Simulation summary

formula; symmetry; theory; result
LiTlNpSe3; Cmcm; r2SCAN+rVV10; "electron density of states mass 3.9 m_e; effective density of conduction states at 300 K 1.9e+20 per cm³; distance to the next conduction band of its spin 0.05 eV; distance to the conduction bottom of the other spin 1.00 eV; hole mass 2.3 m_e; hole density of states mass 2.5 m_e"
Cl4Hf; C2/c; r2SCAN+rVV10; "electron density of states mass 4.1 m_e; effective density of conduction states at 300 K 2.1e+20 per cm³; distance to the next conduction band 0.00 eV; hole mass 2.4 m_e; hole density of states mass 2.9 m_e; effective density of valence states at 300 K 1.2e+20 per cm³"
BrCsTe2Th; P21/m; r2SCAN+rVV10; "electron density of states mass 1.6 m_e; effective density of conduction states at 300 K 5.2e+19 per cm³; distance to the next conduction band 0.31 eV; hole mass 1.4 m_e; hole density of states mass 2.4 m_e; effective density of valence states at 300 K 9.2e+19 per cm³"
AsNa3S4; I-43m; r²SCAN; "electron density of states mass 0.62 m_e; effective density of conduction states at 300 K 1.2e+19 per cm³; distance to the next conduction band 2.51 eV; hole mass 1.5 m_e; hole density of states mass 2.8 m_e; effective density of valence states at 300 K 1.2e+20 per cm³"
O6ScY3; Cmc21; r²SCAN; "electron density of states mass 5.1 m_e; effective density of conduction states at 300 K 2.9e+20 per cm³; distance to the next conduction band 0.52 eV; hole mass 2.6 m_e; hole density of states mass 6.1 m_e; effective density of valence states at 300 K 3.7e+20 per cm³"
Cu2FeGeS4; Pmn21; r²SCAN; "electron density of states mass 15 m_e; effective density of conduction states at 300 K 1.5e+21 per cm³; distance to the next conduction band of its spin 0.00 eV; hole mass 4.1 m_e; hole density of states mass 7.8 m_e; effective density of valence states at 300 K 5.5e+20 per cm³"
O4Rb4Ti; P-1; r²SCAN; "electron density of states mass 0.56 m_e; effective density of conduction states at 300 K 1e+19 per cm³; distance to the next conduction band 0.93 eV; hole mass 7.6 m_e; hole density of states mass 7.1 m_e; effective density of valence states at 300 K 4.8e+20 per cm³"
La2PuTaN5; Cmc21; r²SCAN; "electron density of states mass 0.62 m_e; effective density of conduction states at 300 K 1.2e+19 per cm³; distance to the next conduction band of its spin 0.48 eV; distance to the conduction bottom of the other spin 0.30 eV; hole mass 2.8 m_e; hole density of states mass 3.3 m_e"
AsCuGa2Se2; I-4m2; r²SCAN; "electron density of states mass 0.051 m_e; effective density of conduction states at 300 K 2.9e+17 per cm³; distance to the next conduction band 1.53 eV; hole mass 0.57 m_e; hole density of states mass 1.3 m_e; effective density of valence states at 300 K 3.6e+19 per cm³"
Br2CY2; P-3m1; r2SCAN+rVV10; "electron density of states mass 1.6 m_e; effective density of conduction states at 300 K 5.2e+19 per cm³; distance to the next conduction band 3.23 eV; hole mass 2.1 m_e; hole density of states mass 5.6 m_e; effective density of valence states at 300 K 3.3e+20 per cm³"
Li6O6Te; R-3; r²SCAN; "electron density of states mass 0.60 m_e; effective density of conduction states at 300 K 1.2e+19 per cm³; distance to the next conduction band 2.74 eV; hole mass 5.4 m_e; hole density of states mass 19 m_e; effective density of valence states at 300 K 2.1e+21 per cm³"
Ba2O6PdTi; Fm-3m; r²SCAN; "electron density of states mass 3.7 m_e; effective density of conduction states at 300 K 1.8e+20 per cm³; distance to the next conduction band 0.00 eV; hole mass 3.7 m_e; hole density of states mass 14 m_e; effective density of valence states at 300 K 1.3e+21 per cm³"
Ac4N2Te2S; C2/m; r2SCAN+rVV10; "electron density of states mass 1.7 m_e; effective density of conduction states at 300 K 5.7e+19 per cm³; distance to the next conduction band 1.25 eV; hole mass 0.70 m_e; hole density of states mass 1.1 m_e; effective density of valence states at 300 K 3e+19 per cm³"
CO5Y2; Ama2; r²SCAN; "electron density of states mass 1.9 m_e; effective density of conduction states at 300 K 6.4e+19 per cm³; distance to the next conduction band 0.00 eV; hole mass 2.8 m_e; hole density of states mass 7.2 m_e; effective density of valence states at 300 K 4.8e+20 per cm³"
Cs2I6Tc; Fm-3m; r2SCAN+rVV10; "electron density of states mass 2.1 m_e; effective density of conduction states at 300 K 7.6e+19 per cm³; distance to the next conduction band of its spin 0.13 eV; hole mass 1.1 m_e; hole density of states mass 2.9 m_e; effective density of valence states at 300 K 1.2e+20 per cm³"
CeCl4I2K2; C2/m; r2SCAN+rVV10; "electron density of states mass 39 m_e; effective density of conduction states at 300 K 6.1e+21 per cm³; distance to the next conduction band 0.17 eV; hole mass 7.7 m_e; hole density of states mass 11 m_e; effective density of valence states at 300 K 9e+20 per cm³"
BeHfRb2Se4; Fddd; r2SCAN+rVV10; "electron density of states mass 1.7 m_e; effective density of conduction states at 300 K 5.8e+19 per cm³; distance to the next conduction band 0.00 eV; hole mass 1.1 m_e; hole density of states mass 1.5 m_e; effective density of valence states at 300 K 4.6e+19 per cm³"
In3VF6; Pnnm; r2SCAN+U; "electron density of states mass 14 m_e; effective density of conduction states at 300 K 1.3e+21 per cm³; distance to the next conduction band of its spin 0.00 eV; distance to the conduction bottom of the other spin 0.38 eV; hole mass 0.60 m_e; hole density of states mass 1.1 m_e"
Rb3La3PuO8; R-3m; r²SCAN; "electron density of states mass 7.6 m_e; effective density of conduction states at 300 K 5.3e+20 per cm³; distance to the next conduction band of its spin 0.05 eV; distance to the conduction bottom of the other spin 0.96 eV; hole mass 7.1 m_e; hole density of states mass 4.9 m_e"
Br3Cl3INb3S; P3m1; r2SCAN+rVV10; "electron density of states mass 6.4 m_e; effective density of conduction states at 300 K 4.1e+20 per cm³; distance to the next conduction band 0.71 eV; hole mass 7.8 m_e; hole density of states mass 14 m_e; effective density of valence states at 300 K 1.3e+21 per cm³"
CsNa2S4Sb; I-42m; r2SCAN+rVV10; "electron density of states mass 1.0 m_e; effective density of conduction states at 300 K 2.7e+19 per cm³; distance to the next conduction band 1.83 eV; hole mass 3.3 m_e; hole density of states mass 6.5 m_e; effective density of valence states at 300 K 4.2e+20 per cm³"
C8H7BF4O2Si; P-1; r2SCAN+rVV10; "electron density of states mass 11 m_e; effective density of conduction states at 300 K 8.5e+20 per cm³; distance to the next conduction band 0.28 eV; hole mass 4.5 m_e; hole density of states mass 7.2 m_e; effective density of valence states at 300 K 4.8e+20 per cm³"
C2MgO6Rb2; R-3m; r²SCAN; "electron density of states mass 1.5 m_e; effective density of conduction states at 300 K 4.4e+19 per cm³; distance to the next conduction band 0.27 eV; hole mass 2.2 m_e; hole density of states mass 3.7 m_e; effective density of valence states at 300 K 1.7e+20 per cm³"
AlTi2VO6; P1; r2SCAN+U; "electron density of states mass 14 m_e; effective density of conduction states at 300 K 1.3e+21 per cm³; distance to the next conduction band of its spin 0.02 eV; hole mass 8.6 m_e; hole density of states mass 12 m_e; effective density of valence states at 300 K 9.9e+20 per cm³"
Cd2HgS3; Cmc21; r2SCAN+rVV10; "electron density of states mass 0.12 m_e; effective density of conduction states at 300 K 1e+18 per cm³; distance to the next conduction band 1.51 eV; hole mass 1.1 m_e; hole density of states mass 1.6 m_e; effective density of valence states at 300 K 5.3e+19 per cm³"
InKMgP2; C2/m; r2SCAN+rVV10; "electron density of states mass 0.24 m_e; effective density of conduction states at 300 K 3e+18 per cm³; distance to the next conduction band 0.92 eV; hole mass 1.1 m_e; hole density of states mass 3.1 m_e; effective density of valence states at 300 K 1.4e+20 per cm³"
NiPaS3Sr; Cmcm; r²SCAN; "electron density of states mass 2.2 m_e; effective density of conduction states at 300 K 8e+19 per cm³; distance to the next conduction band of its spin 0.00 eV; hole mass 1.6 m_e; hole density of states mass 2.9 m_e; effective density of valence states at 300 K 1.3e+20 per cm³"
BaCaS2; P4/nmm; r2SCAN+rVV10; "electron density of states mass 0.71 m_e; effective density of conduction states at 300 K 1.5e+19 per cm³; distance to the next conduction band 0.49 eV; hole mass 1.0 m_e; hole density of states mass 2.3 m_e; effective density of valence states at 300 K 8.9e+19 per cm³"
Bi25O38; P1; r²SCAN; "electron density of states mass 5.0 m_e; effective density of conduction states at 300 K 2.8e+20 per cm³; distance to the next conduction band of its spin 1.29 eV; distance to the conduction bottom of the other spin 1.34 eV; hole mass 36 m_e; hole density of states mass 5.8 m_e"
C3H7MnNO6; Pna21; r2SCAN+U+rVV10; "electron density of states mass 5.7 m_e; effective density of conduction states at 300 K 3.4e+20 per cm³; distance to the next conduction band of its spin 0.00 eV; hole density of states mass 30 m_e; effective density of valence states at 300 K 4.1e+21 per cm³; distance to the next valence band of its spin 0.00 eV"
CdCs2S4Ti; Fddd; r2SCAN+rVV10; "electron density of states mass 3.6 m_e; effective density of conduction states at 300 K 1.7e+20 per cm³; distance to the next conduction band 0.00 eV; hole mass 1.7 m_e; hole density of states mass 3.2 m_e; effective density of valence states at 300 K 1.4e+20 per cm³"
F4FeH12N3O6P2; P21/m; r2SCAN+U+rVV10; "electron density of states mass 25 m_e; effective density of conduction states at 300 K 3.2e+21 per cm³; distance to the next conduction band of its spin 0.00 eV; hole mass 4.3 m_e; hole density of states mass 10 m_e; effective density of valence states at 300 K 8.1e+20 per cm³"